Calculated properties

Compound	System	Functional	Remark	A_iso(¹⁷O) [MHz]	Smallest-magnitude ¹⁷O A-tensor principal component [MHz]	¹⁷O hyperfine coupling A_yy (intermediate-magnitude principal value) [MHz]	¹⁷O hyperfine tensor eigenvalue of greatest magnitude [MHz]
amorphous In-Ga oxide (In:Ga = 3:1)	O atom (neighbours In at 2.12 Å (which has 5 O), In at 2.21 Å (5 O), In at 2.34 Å (5 O), In at 2.36 Å (6 O); 3.26 Å from the defect) at an O vacancy (charge +1; the missing O was bonded to 1 In and 2 Ga; nearest metals Ga at 1.7 Å, In at 2.1 Å, Ga at 2.4 Å, Ga at 2.7 Å and Ga at 3.5 Å)	r2SCAN	not checked against measurements; a learned potential made the glass; this form is never the stable one in HSE06	-43.9	-34.4	-34.7	-62.7
amorphous InGaZnO₄ generated with a cooling rate of 270 K/ps	O atom (neighbours Zn at 1.86 Å (which has 3 O), Ga at 1.88 Å (3 O), Zn at 1.93 Å (4 O); 2.49 Å from the defect) at an O vacancy (charge +1; the missing O was bonded to 1 Ga and 2 Zn; nearest metals Ga at 1.6 Å, Zn at 2.0 Å, Zn at 2.4 Å, Ga at 2.7 Å and Ga at 2.7 Å)	LAK on r2SCAN geometries	not checked against measurements; a learned potential made the glass; this form is never the stable one in HSE06	-80.0	-68.0	-68.0	-104
amorphous oxide of Ga and Zn in the atomic ratio 5:1	O atom (neighbours Ga at 1.85 Å (which has 4 O), Zn at 1.88 Å (4 O), Zn at 1.91 Å (5 O); 5.19 Å from the defect) at an O vacancy holding one H (charge 0; as H on metal; the missing O was bonded to 3 Ga; nearest metals Ga at 1.8 Å, Ga at 1.9 Å, Ga at 2.3 Å, Ga at 2.9 Å and Ga at 3.3 Å)	r2SCAN	not checked against measurements; a learned potential made the glass; this form is never the stable one in HSE06	-76.0	-60.0	-61.0	-105
amorphous indium gallium zinc oxide with an atomic ratio of In:Ga:Zn = 3:1:1	O atom (neighbours In at 2.09 Å (which has 5 O), In at 2.19 Å (6 O), In at 2.27 Å (5 O), In at 2.27 Å (5 O); 2.54 Å from the defect) at an O vacancy (charge +1; the missing O was bonded to 3 In and 1 Zn; nearest metals In at 2.1 Å, In at 2.3 Å, Zn at 2.6 Å, In at 2.7 Å and Zn at 2.9 Å)	LAK on r2SCAN geometries	not checked against measurements; a learned potential made the glass; it may ionize in a larger cell; this form is never the stable one in HSE06	-54.6	-50.0	-50.3	-63.6
amorphous indium gallium zinc oxide with an atomic ratio of In:Ga:Zn = 10:1:1	O atom (neighbours In at 2.05 Å (which has 3 O), In at 2.07 Å (5 O), In at 2.08 Å (5 O); 2.78 Å from the defect) at an O vacancy (charge +1; the missing O was bonded to 3 In; nearest metals In at 1.7 Å, In at 2.2 Å, In at 2.3 Å, In at 3.2 Å and In at 3.6 Å)	HSE06 on r2SCAN geometries	not checked against measurements; a learned potential made the glass; this form is never the stable one in HSE06	-38.8	-27.3	-27.8	-61.4
amorphous indium gallium zinc oxide with an atomic ratio of In:Ga:Zn = 1:3:2	O atom (neighbours Ga at 1.85 Å (which has 4 O), Ga at 1.85 Å (3 O), Zn at 1.98 Å (4 O); 2.8 Å from the defect) at an O vacancy holding one H (charge 0; as H on metal; the missing O was bonded to 2 Ga and 1 Zn; nearest metals Ga at 1.7 Å, Zn at 2.0 Å, Ga at 2.8 Å, Ga at 3.3 Å and Ga at 3.3 Å)	r2SCAN	not checked against measurements; a learned potential made the glass; it may ionize in a larger cell; this form is never the stable one in HSE06	-79.0	-66.0	-67.0	-103
amorphous indium gallium zinc oxide with an atomic ratio of In:Ga:Zn = 1:1:4	O atom (neighbours Ga at 1.94 Å (which has 3 O), Zn at 1.98 Å (4 O), Ga at 2.08 Å (5 O), In at 2.22 Å (5 O); 2.76 Å from the defect) at an O vacancy (charge +1; the missing O was bonded to 1 Ga and 3 Zn; nearest metals Ga at 1.7 Å, Zn at 1.7 Å, Zn at 2.2 Å, Zn at 2.6 Å and Zn at 2.9 Å)	LAK on r2SCAN geometries	not checked against measurements; a learned potential made the glass; this form is never the stable one in HSE06	-26.3	-17.0	-17.4	-44.7
amorphous In-Ga-Zn oxide (In:Ga:Zn = 1:3:6)	O atom (neighbours Ga at 1.89 Å (which has 4 O), Zn at 1.96 Å (4 O), Zn at 2.00 Å (4 O), Zn at 2.14 Å (4 O); 2.67 Å from the defect) at an O vacancy (charge +1; the missing O was bonded to 4 Zn; nearest metals Zn at 1.9 Å, Zn at 2.0 Å, Zn at 2.3 Å, Zn at 2.5 Å and Zn at 2.6 Å)	LAK on r2SCAN geometries	not checked against measurements; a learned potential made the glass; it may ionize in a larger cell; this form is never the stable one in HSE06	-59.4	-53.8	-54.1	-70.2
amorphous oxide of Ga and Zn in the atomic ratio 2:1	O atom (neighbours Ga at 1.82 Å (which has 3 O), Ga at 1.88 Å (4 O), Zn at 2.01 Å (4 O); 1.62 Å from the defect) at an O vacancy (charge +1; the missing O was bonded to 3 Ga; nearest metals Ga at 1.5 Å, Ga at 2.2 Å, Ga at 2.6 Å, Zn at 3.3 Å and Ga at 3.3 Å)	HSE06 on r2SCAN geometries	not checked against measurements; a learned potential made the glass; this form is never the stable one in HSE06	-48.6	-38.6	-39.0	-68.2
amorphous oxide of In and Ga in the atomic ratio 1:1	O atom (neighbours Ga at 1.87 Å (which has 5 O), In at 2.09 Å (6 O), In at 2.19 Å (4 O), In at 2.40 Å (6 O); 3.54 Å from the defect) at an O vacancy (charge +1; the missing O was bonded to 2 In and 1 Ga; nearest metals In at 2.0 Å, In at 3.0 Å, Ga at 3.1 Å, Ga at 3.2 Å and Ga at 3.3 Å)	LAK on r2SCAN geometries	not checked against measurements; a learned potential made the glass; this form is never the stable one in HSE06	-74.5	-62.7	-63.0	-97.7
amorphous indium gallium zinc oxide with an atomic ratio of In:Ga:Zn = 1:4:1	O atom (neighbours Ga at 1.84 Å (which has 3 O), Ga at 1.84 Å (4 O), Ga at 2.06 Å (5 O); 2.89 Å from the defect) at an O vacancy (charge +1; the missing O was bonded to 1 In and 2 Ga; nearest metals Ga at 1.5 Å, Ga at 1.8 Å, In at 2.2 Å, Ga at 3.4 Å and In at 3.4 Å)	LAK on r2SCAN geometries	not checked against measurements; a learned potential made the glass; this form is never the stable one in HSE06	-50.0	-40.5	-40.8	-68.7
amorphous indium gallium zinc oxide with an atomic ratio of In:Ga:Zn = 2:1:1	O atom (neighbours In at 2.09 Å (which has 6 O), In at 2.12 Å (4 O), In at 2.16 Å (5 O); 3.0 Å from the defect) at an O vacancy (charge +1; the missing O was bonded to 2 In and 1 Ga; nearest metals Ga at 1.8 Å, In at 2.1 Å, In at 2.4 Å, In at 2.8 Å and Ga at 3.4 Å)	HSE06 on r2SCAN geometries	not checked against measurements; a learned potential made the glass; this form is never the stable one in HSE06	-46.5	-34.8	-35.1	-69.5
amorphous oxide of In and Ga in the atomic ratio 1:2	O atom (neighbours Ga at 1.92 Å (which has 5 O), In at 2.12 Å (6 O), In at 2.12 Å (4 O); 4.43 Å from the defect) at an O vacancy holding one H (charge 0; as H on metal; the missing O was bonded to 1 In and 2 Ga; nearest metals Ga at 1.6 Å, Ga at 1.7 Å, In at 2.9 Å, Ga at 3.1 Å and Ga at 3.2 Å)	LAK on r2SCAN geometries	not checked against measurements; a learned potential made the glass; this form is never the stable one in HSE06	-49.3	-38.7	-39.0	-70.4
amorphous indium gallium zinc oxide with an atomic ratio of In:Ga:Zn = 2:1:2	O atom (neighbours Ga at 1.85 Å (which has 3 O), Zn at 2.13 Å (5 O), Zn at 2.14 Å (5 O), In at 2.26 Å (5 O); 2.87 Å from the defect) at an O vacancy (charge +1; the missing O was bonded to 2 In, 1 Ga and 1 Zn; nearest metals Ga at 1.8 Å, Zn at 1.9 Å, In at 2.7 Å, In at 2.7 Å and Zn at 3.3 Å)	r2SCAN	not checked against measurements; a learned potential made the glass; this form is never the stable one in HSE06	-30.9	-22.1	-22.4	-48.3
amorphous In-Ga-Zn oxide (In:Ga:Zn = 3:2:1)	O atom (neighbours Ga at 1.83 Å (which has 4 O), In at 2.09 Å (4 O), In at 2.12 Å (5 O); 2.57 Å from the defect) at an O vacancy holding one H (charge 0; as H on metal; the missing O was bonded to 3 In; nearest metals In at 2.0 Å, In at 2.3 Å, In at 2.5 Å, In at 3.0 Å and In at 3.5 Å)	HSE06 on r2SCAN geometries	not checked against measurements; a learned potential made the glass; it may ionize in a larger cell; this form is never the stable one in HSE06	-43.8	-36.9	-37.2	-57.3
amorphous oxide of In and Ga in the atomic ratio 1:5	O atom (neighbours Ga at 1.83 Å (which has 3 O), Ga at 1.91 Å (5 O), Ga at 1.93 Å (5 O); 2.63 Å from the defect) at an O vacancy (charge +1; the missing O was bonded to 4 Ga; nearest metals Ga at 1.9 Å, Ga at 2.2 Å, Ga at 2.3 Å, Ga at 2.4 Å and Ga at 3.5 Å)	HSE06 on r2SCAN geometries	not checked against measurements; a learned potential made the glass; it may ionize in a larger cell; this form is never the stable one in HSE06	-81.0	-71.0	-72.0	-101
amorphous indium gallium zinc oxide with an atomic ratio of In:Ga:Zn = 4:2:3	O atom (neighbours Zn at 1.89 Å (which has 4 O), Zn at 1.96 Å (4 O), In at 2.19 Å (6 O), In at 2.39 Å (6 O); 2.31 Å from the defect) with the most spin in its sphere at interstitial H (charge 0; as H on metal; nearest metals Zn at 1.8 Å, In at 2.0 Å, Zn at 3.1 Å, In at 3.1 Å and Zn at 3.1 Å)	r2SCAN	a learned potential made the glass; the structure isn't a minimum in HSE06; this form is never the stable one in HSE06	-35.0	3.0	4.0	-113
amorphous indium gallium zinc oxide with an atomic ratio of In:Ga:Zn = 2:1:3	O atom (neighbours Zn at 2.05 Å (which has 5 O), Zn at 2.08 Å (4 O), In at 2.16 Å (5 O), In at 2.16 Å (5 O); 3.47 Å from the defect) at an O vacancy (charge +1; the missing O was bonded to 2 In and 2 Zn; nearest metals In at 1.8 Å, Zn at 1.8 Å, Zn at 2.4 Å, In at 2.4 Å and Zn at 3.7 Å)	LAK on r2SCAN geometries	not checked against measurements; a learned potential made the glass; it may ionize in a larger cell; this form is never the stable one in HSE06	-43.3	-34.0	-34.2	-61.8
amorphous indium gallium zinc oxide with an atomic ratio of In:Ga:Zn = 3:1:2	O atom (neighbours Ga at 1.89 Å (which has 4 O), In at 2.19 Å (4 O), In at 2.20 Å (6 O), In at 2.57 Å (5 O); 3.39 Å from the defect) at an O vacancy (charge +1; the missing O was bonded to 1 In, 1 Ga and 2 Zn; nearest metals Ga at 1.8 Å, In at 2.0 Å, Zn at 2.6 Å, Zn at 2.8 Å and Zn at 2.9 Å)	r2SCAN	not checked against measurements; a learned potential made the glass; the structure isn't a minimum in HSE06; this form is never the stable one in HSE06	-45.2	-33.3	-33.5	-68.8
amorphous Ga-Zn oxide (Ga:Zn = 1:2)	O atom (neighbours Zn at 1.90 Å (which has 4 O), Zn at 1.92 Å (4 O), Zn at 1.95 Å (3 O), Zn at 2.07 Å (4 O); 3.65 Å from the defect) at an O vacancy holding one H (charge 0; as H on metal; the missing O was bonded to 1 Ga and 3 Zn; nearest metals Ga at 1.8 Å, Zn at 2.1 Å, Zn at 2.2 Å, Zn at 3.0 Å and Ga at 3.3 Å)	LAK on r2SCAN geometries	not checked against measurements; a learned potential made the glass; this form is never the stable one in HSE06	-40.9	-32.3	-32.6	-57.7
amorphous indium gallium zinc oxide with an atomic ratio of In:Ga:Zn = 1:2:1	O atom (neighbours Ga at 1.85 Å (which has 4 O), Zn at 1.94 Å (5 O), In at 2.10 Å (6 O); H at 2.10 Å; 2.1 Å from the defect) at interstitial H (charge 0; as unbonded H; nearest metals Zn at 2.3 Å, Ga at 2.5 Å, Zn at 2.7 Å, Ga at 2.7 Å and In at 2.7 Å)	LAK on r2SCAN geometries	a learned potential made the glass; this form is never the stable one in HSE06	-76.0	-57.0	-57.0	-115
amorphous Ga2O3	O atom (neighbours Ga at 1.85 Å (which has 4 O), Ga at 1.88 Å (5 O), Ga at 2.12 Å (6 O); 2.18 Å from the defect) at an O vacancy (charge +1; the missing O was bonded to 4 Ga; nearest metals Ga at 1.7 Å, Ga at 2.1 Å, Ga at 2.2 Å, Ga at 2.3 Å and Ga at 3.3 Å)	HSE06 on r2SCAN geometries	not checked against measurements; a learned potential made the glass; this form is never the stable one in HSE06	-72.4	-60.1	-60.9	-96.1
amorphous indium gallium zinc oxide with an atomic ratio of In:Ga:Zn = 1:1:2	O atom (neighbours Zn at 1.98 Å (which has 4 O), Zn at 2.00 Å (4 O), In at 2.17 Å (6 O), In at 2.22 Å (6 O); 4.87 Å from the defect) at interstitial H (charge 0; as H on metal; nearest metals Zn at 1.7 Å, Zn at 2.0 Å, Ga at 2.6 Å, Ga at 3.3 Å and In at 3.3 Å)	HSE06 on r2SCAN geometries	a learned potential made the glass; the structure isn't a minimum in HSE06; this form is never the stable one in HSE06	-8.1	0.8	1.0	-25.9
amorphous Ga-Zn oxide (Ga:Zn = 1:1)	O atom (neighbours Ga at 1.85 Å (which has 4 O), Ga at 1.87 Å (3 O), Ga at 2.00 Å (5 O); 2.74 Å from the defect) at an O vacancy (charge +1; the missing O was bonded to 3 Ga; nearest metals Ga at 1.6 Å, Ga at 1.9 Å, Ga at 2.7 Å, Zn at 3.2 Å and Zn at 3.2 Å)	r2SCAN	not checked against measurements; a learned potential made the glass; this form is never the stable one in HSE06	-56.4	-39.3	-39.8	-90.2
amorphous indium gallium zinc oxide with an atomic ratio of In:Ga:Zn = 4:1:1	O atom (neighbours In at 2.08 Å (which has 4 O), In at 2.11 Å (6 O), Zn at 2.11 Å (4 O), In at 2.25 Å (6 O); 2.93 Å from the defect) at an O vacancy holding one H (charge 0; as H on metal; the missing O was bonded to 3 In and 1 Ga; nearest metals In at 1.8 Å, In at 1.9 Å, In at 2.5 Å, In at 3.3 Å and In at 3.4 Å)	r2SCAN	not checked against measurements; a learned potential made the glass; it may ionize in a larger cell; this form is never the stable one in HSE06	-65.0	-50.0	-50.0	-96.0
amorphous oxide of Ga and Zn in the atomic ratio 1:5	O atom (neighbours Ga at 1.84 Å (which has 3 O), Zn at 1.95 Å (4 O), Zn at 1.96 Å (4 O); 2.88 Å from the defect) at an O vacancy (charge +1; the missing O was bonded to 1 Ga and 2 Zn; nearest metals Ga at 1.8 Å, Zn at 2.0 Å, Zn at 2.7 Å, Zn at 2.8 Å and Zn at 2.8 Å)	r2SCAN	not checked against measurements; a learned potential made the glass; this form is never the stable one in HSE06	-41.2	-27.7	-28.0	-68.0